Calculated properties

compound & space group & functional & formation enthalpy [eV/atom] \\
\hline
ZrTi2SnSe8 & P2/m & r²SCAN+D3(BJ) & -1.1 \\